Task: estimate the LAK on r²SCAN geometries result for a Ga atom (neighbours O at 1.80, 1.82 and 1.83 Å; H at 1.58 Å; nearest metal Ga at 3.06 Å; 1.58 Å from the defect) at an O vacancy with one H 4.0 Å away (charge +1; as H on metal; the missing O was bonded to 3 Ga; the metals nearest to the vacant site are Ga at 1.7 Å, Ga at 2.1 Å, Ga at 2.4 Å, Ga at 3.0 Å and Ga at 3.4 Å) in amorphous Ga-Zn oxide (Ga:Zn = 5:1) (remark: such values missed their lab check; a learned potential made the glass; includes a lasting rearrangement of the glass).
Answer: ⁷¹Ga quadrupolar coupling constant C_Q 11.8 MHz and quadrupolar asymmetry parameter ηQ 0.50

Task: estimate the r²SCAN+rVV10//rev-vdW-DF2 result for the reaction Ir(MeCp)(cod)* → Ir(MeCp)* + cod* on Ir(211) precovered with 1.1 (MeCp) per nm² (1.82 nm² cell, cod: 1,5-cyclooctadiene) (remark: the same calculation in rev-vdW-DF2 missed its lab check on clean surfaces' barriers; an adsorbate's ring lies on the surface, and has nearly left its metal; DFT didn't follow the whole path).
Answer: Ea from the adsorbed reactant 0.75 eV

Q: What does HSE06 give for a silicon–silicon defect pair (SiB–SiB) in h-boron nitride (#194) (at the measured lattice, charge +1, spin 1/2, about C1 symmetry, nucleus: B with 3 N at 1.43 to 1.46 Å, 2.63 Å from the atom with the most spin) (remark: in a test radical the isotropic part was over 25% off the all-electron value)?
A: The ¹¹B isotropic HFCC is -1.58 MHz and the b(¹¹B) (A∥ = a + 2b) is 0.58 MHz.

Task: estimate the PBEsol result for a single Zn adatom at a close-packed step of Rh(100).
Answer: E(step foot) − E(terrace) -0.329 eV